When Ti at the bcc Mo Σ11 (332)[11̄0] symmetric tilt boundary (Mo substitutional site, 0.7 Å off the boundary plane, 1 solute/0.93 nm²) is calculated with r2SCAN (remark: this method missed its lab check), the segregation energy relative to a substitutional site in bulk Mo (negative = favorable segregation) is 0.59 eV.